First-principles data

At the DFT-r2SCAN level, AgSn4 [P4/nbm, no. 125] shows a bulk resistivity times mean free path along the axis where the product is largest of 12.0 ×10⁻¹⁶ Ω m².

At the DFT-r2SCAN level, Ca2NiRhGe2 [P-4m2] shows a bulk resistivity times mean free path along the axis where the product is largest of 25.5 ×10⁻¹⁶ Ω m² and a current spin polarisation P of 15 %.